Calculated properties

| Formula | Symmetry | Case | Functional | Result |
|---|---|---|---|---|
| Te2Se3Br | P-1 | (01-1) slab | r2SCAN+rVV10 | ionization energy 6.0 eV |
| RbEr2CuS4 | Cmcm | - | r²SCAN | shear modulus of elasticity 36 GPa; Young's modulus 91 GPa |
| Cd2SiS4 | I-42m | - | HSE | theoretical lowest direct bandgap 3.63 eV; crystal density 3.62 g cm⁻³; decomposition energy ΔEd (compound minus competing phases) -2 meV atom⁻¹ |
| NbAu3 | I4/mmm | (101) surface | r2SCAN+rVV10 | WF 5.0 eV |
| LuBeGe | P-6m2 | (10-11) slab | r²SCAN | surface energy γ 1.5 J m-2 |
| Ir2ZrSi | Pnma | - | phonons alone in r2SCAN, at 300 K | electron MFP at 300 K from r²SCAN 2.7 nm |
| Rb4P2Se9 | C2/c | - | strained cells' stresses (r2SCAN+rVV10) | longitudinal modulus used as AMSET input 27 GPa |
| wurtzstannite CZTS | - | - | strained cells' stresses (r2SCAN) | longitudinal modulus used as AMSET input 119 GPa |